First-principles data

Calculations on a Ga-for-Te substitution (GaTe) in alpha-TeO₂ (P4₁2₁2) (1/8 substitution) with GGA-PBEsol (remark: doubtful: the moment doesn't fit the electron count, so bands are partly filled on this k-mesh) yield a net spin magnetisation per cell of 0.724 μ_B and a maximum local spin moment of 0.053 μ_B.